DFT results

[r2SCAN+SOC] Cd1 Mg2 Te4 Zn1 (R3m) (remark: doubtful: it includes the strain energy of another functional's geometry): formation energy = -0.79 eV per atom
[DFT-PBEsol] La2 Ni1 S1(001) surface (Cmcm), 8.2 Å thick: surface energy = 1.12 J/m²
[DFT (r2SCAN)] Hf3ZrTi4Mn4Ru4 (P-43m) (remark: doubtful): net magnetic moment = 0.17 μB per atom
[SOGGA] In1 Mg2 Pt1 Sr1 (I4mm): density of states within about 0.2 eV of the Fermi level = 0.535 states/eV per atom
[DFT (r2SCAN)] δ′-Ti2N (I41/amd), Al substituting for Ti, 25% Al: lattice constant a = 4.101 Å, lattice constant c = 8.656 Å, mean distance from the doped site to its 3 nearest neighbours = 2.051 Å, change in volume per atom = -3.547 %
[DD-RSH-CAM] Ge2 S2 Te1 (Cc), V(Ge)⁰ defect (4-fold site), supercell size: 30 atoms: theoretical widest gap near the Fermi level = 2.130 eV, theoretical gap between filled and empty levels = 2.130 eV
[DFT (LDA)] Al1 Ba1 Pd1 Sr1(11-20) surface (R3m), 11.0 Å thick (remark: doubtful: it includes the strain energy of another functional's geometry): surface energy = 0.63 J/m²
[DFT-PBEsol] Cs1 K1 Mg1 Pb1 (P21/m), Be(Mg) defect, 1-in-8 replacement: theoretical gap between filled and empty levels = 0.078 eV
[DFT (r2SCAN)] Al3 Pd1 Si2 Y3(10-10) surface (P-62m), 5.9 Å thick: surface energy = 1.32 J/m²
[DFT-PBEsol] Bi1 Ca1 Rh1(010) surface (Pnma), 4.7 Å thick: work function = 3.27 eV
[MS0] Al1 In1 Pt4 Y2, slab cut parallel to the (10-10) plane, thickness of about 8 Å, with substitution of the outermost Pt by Ni: work function = 3.47 eV
[DFT (LDA)] BaWFeP2 (I-4m2) (remark: doubtful: it includes the strain energy of another functional's geometry): formation energy = -0.67 eV per atom